First-principles data

Calculations on a Zn atom (bonded to 4 O; to 5 O without the defect; 2.43 Å from the defect) at an O vacancy (charge 0; the missing O was bonded to 1 In, 1 Ga and 2 Zn; nearest metals Ga at 1.5 Å, In at 1.9 Å, Zn at 2.4 Å, Zn at 2.5 Å and Zn at 3.6 Å) in amorphous InGaZnO4 with a low mass density of 5.24 g cm⁻³ with r²SCAN (remark: not checked against measurements; a learned potential made the glass; with the core hole its sign may differ) yield an initial-state chemical shift of the Zn 1s binding energy from its mean in the defect-free film of 0.55 eV and a Zn 1s binding energy shift in the initial-state approximation, relative to the same atom without the defect of 0.33 eV.